DFT results

the reaction Rh(acac)(cod)(g) + 11/4 chd(g) → Rh(s) + 55/12 C6H6(g) + 2 CO(g) + 27/4 H2(g) (acac: acetylacetonate, chd: 1,3-cyclohexadiene, cod: 1,5-cyclooctadiene) was studied in ωB97M-V with measured sublimation enthalpies (remark: this method missed its lab check), where its ΔrH(298 K) equals 1.29 eV.

the reaction Ni(acac)2(g) + 3 H2(g) + 2 SiH4(g) → NiSi2(s) + 5 C2H4(g) + 4 H2O(g) (acac: acetylacetonate) was studied in ωB97M-V with measured sublimation enthalpies and rev-vdW-DF2's formation energy of the solid (remark: this method missed its lab check), where its ΔrH(298 K) equals -1.19 eV.

Within ωB97M(2) with measured sublimation enthalpies, the reaction Ir(EtCp)(cod)(g) + 9/2 H2(g) → Ir(s) + 15/2 C2H4(g) (cod: 1,5-cyclooctadiene) (remark: the same calculation in ωB97M-V missed its lab check) is found to have a ΔrH(298 K) of 3.43 eV.

the reaction Ti(CH3)Cl3(g) + 7/2 SiH3N(CH3)2(g) → TiSi2(s) + 7/2 CH3NCH2(g) + 3/2 SiCl2(g) + 13/2 H2(g) + CH4(g) was studied in ωB97M-V with measured sublimation enthalpies and rev-vdW-DF2's formation energy of the solid (remark: this method missed its lab check), where its ΔrH(298 K) equals 4.87 eV.